First-principles data

Calculations on a surface Hf atom (bonded to 6 O, and to O of the adsorbate; 1.1 Å below the adsorbate-free surface's top heavy atom) beside adsorbed atomic O on hydroxylated m-HfO2(001) slab with 7.6 bridge-bonded OH per nm² of surface (coverage 0.95 × 10¹⁴ cm⁻²) with PBEsol ΔSCF on r2SCAN+rVV10 geometries (remark: its lab check passed, but had no case like this; its calibration, in a metal, may not carry over; less sure for a transition metal in a compound) yield a Hf 4f7/2 core-level binding energy (CLBE, from the surface's pre-adsorption vacuum level, aligned to one measured peak) of 21.12 eV.